Calculated properties

Compound, Case, Theory, Remark, Core-level Zn 2p binding-energy shift (relative to its element's mean in the defect-free film) [eV]
amorphous gallium zinc oxide with an atomic Ga:Zn ratio of 1:5, "Zn atom (with a share of the trapped electrons; neighbours O at 2.02, 2.03 and 2.24 Å; nearest metal Zn at 2.45 Å; 3.75 Å from the defect) at interstitial H (charge -1; as a hydroxyl; nearest metals Ga at 2.4 Å, Zn at 2.6 Å, Zn at 2.7 Å, Zn at 2.8 Å and Zn at 2.8 Å)", LAK ΔSCF on r2SCAN geometries, "not checked against measurements; a learned potential made the glass; metals trap two of the electrons, and in HSE06 such forms are almost never as stable as charge +1; includes a lasting rearrangement of the glass; without the cell's charged background, about 0.2 eV higher per unit of positive charge", -0.07